{"formula": "K2SnBr4", "sg": "P21212", "xc": "r2SCAN+rVV10", "elastic tensor component C44 [GPa]": 7.5, "elastic tensor component C55 [GPa]": 11.9, "elastic tensor component C66 [GPa]": 8.3}